| formula | space group | case | functional | remark | electron effective mass m* [m0] |
|---|---|---|---|---|---|
| RbKSe5 | Cm, #8 | - | LDA | - | 0.30 |
| indium pyrosilicate | C2/m, #12 | -3% biaxial strain in the (010) plane | HSE06 | - | 0.38 |
| MgLaNO | Pca2_1, #29 | - | mBJ | doubtful | 1.48 |
| LaYAl2O6 | P-3m1 | - | WC | - | 0.39 |
| C4H6N4O3Se2 | P-1, #2 | -2.4% biaxial strain in the (100) plane | r²SCAN+D3(BJ)-ATM | doubtful | 4.32 |
| PbAg2GeO4 | I222, #23 | at 12 GPa | PBEsol | - | 0.72 |
| Ge2SnSiO8 | Pmmm, #47 | -1% uniaxial strain along [001] | PBEsol | - | 0.25 |
| HfGe2Si3N8 | Pm, #6 | - | PBEsol | - | 0.40 |